* La4Ti3O12(0001) with a Ti3SiC2(0001) overlayer: r²SCAN+rVV10 with HSE06 band edges (remark: this method failed a lab check: a barrier's change between two metals on one substrate) n-type Schottky barrier height 0.318 eV, p-type Schottky barrier height 4.18 eV